First-principles data

Crystal  Symmetry  Method  Nitrogen K-edge XANES linear dichroic signal [Mb]  E_CBM − E_peak for the first N K-edge XANES peak (BSE) [eV]
(NH4)2TiF6  P-3m1  BSE on r2SCAN  4.39  -0.4
ZnCN2  R-3m  BSE on r2SCAN  3.40  1.1
hexagonal antiperovskite Ba3SbN  P63/mmc  BSE on r2SCAN  0.96  -0.8
InMg2N4Sb  Pmn21, No. 31  BSE on r2SCAN  2.61  -1.5
Hf2N4Zr  Pnma, No. 62  BSE on r2SCAN  1.04  -1.2
CEr2N2O2  P-3m1, No. 164  BSE on r2SCAN  7.12  2.0